Computed values

MACE-MPA-0 (machine-learned potential) run on monoclinic Au3GaSbBi [P21/m] (remark: without LO-TO splitting) finished: ω_max(Γ) = 149 cm-1